{"compound": "atomic H adsorbed on bare Rh(111)", "system": "coverage 1.01 per nm²", "method": "r2SCAN+rVV10", "E_def(surface) [eV]": 0.03, "interaction energy between the deformed adsorbate and the deformed surface [eV]": -2.98, "nonlocal vdW term of the adsorption energy [eV]": -0.04, "change in vibrational zero-point energy (ZPE) due to adsorption [eV]": 0.16, "maximum adsorbate vibrational wavenumber (harmonic approximation) [cm⁻¹]": 1102}
{"compound": "O2 adsorbed on 4H-SiC(0001), with one OH on each top Si atom", "system": "coverage 1.02 per nm², intact", "method": "r2SCAN+rVV10", "remark": "an idealized termination", "E_def(surface) [eV]": 0.00, "energy cost of distorting the adsorbate from its free geometry to its adsorbed geometry [eV]": 0.00, "interaction energy between the deformed adsorbate and the deformed surface [eV]": -0.13, "nonlocal vdW term of the adsorption energy [eV]": -0.08, "change in vibrational zero-point energy (ZPE) due to adsorption [eV]": 0.02, "maximum adsorbate vibrational wavenumber (harmonic approximation) [cm⁻¹]": 1626}